4H-SiC (P6₃mc, hexagonal), Y_C, 4H polytype, Y displaced from the quasi-cubic C site into a vacancy-interstitial-like configuration, q = +3, defect density 1e20 cm^-3, without phonon-carrier scattering, within the RTA at 300 K | HSE06 (partly with r2SCAN force constants) + T-matrix and Boltzmann transport (remark: the same calculation in r2SCAN missed its lab check on dopants that give free carriers; the defect's scattering is probably a little low; from a small supercell, whose images affect the defect strongly) | ν at 50% cumulative κ_L 2.1 THz | mean free path below which phonons carry 50% of the heat 2800 nm